Simulation summary

PBE bands corrected to HSE06 with PBE electron-phonon scattering, in an energy-diffusion equation gives 3.3 µm of 3C-BN, doped to 7e15 cm⁻³ a field at which electrons ionise 10⁴ times per cm of 7.37 MV/cm.